Compound  Symmetry  System  Theory  Result
tetragonal Ta4MoCr  P4/mmm, tetragonal  neutral molybdenum vacancy (V_Mo), 24-atom cell  HSE12s  density of states within about 0.4 eV of the Fermi energy 0.720 states/eV per atom
pyroxene-type BiGaO3  -  -  r²SCAN  volume per atom 14 Å^3/atom
B19 TiAu(100)  Pmma, orthorhombic  4.6 Å film  HSE06  work function 4.3 eV
monoclinic TaTe3  P2_1/m, monoclinic  neutral tellurium vacancy (V_Te) (site 5 of 6), 32-atom cell  N12  maximum local spin moment 0.000 μ_B
Y8SbB18  C2/c  far pair  rMS-RPBEl  density of states within about 0.4 eV of the Fermi energy 0.263 states/eV per atom
TaMo3CN  Imm2  (100) surface, 4.3 Å film  r²SCAN  surface formation energy 2.1 J m⁻²
tetragonal NaAlI4 (sodium tetraiodoaluminate)  I-4, tetragonal  (100) surface plane, 14.3 Å film  HSE06  surface formation energy 0.0 J m⁻²
tetragonal RuRh3Co2Al6  P4/mmm, tetragonal  neutral rhodium vacancy (V_Rh) (next to 8 Al, 2 Co and 4 Rh), 48-atom cell, from the pure elements  PBEsol  ΔEf 2.5 eV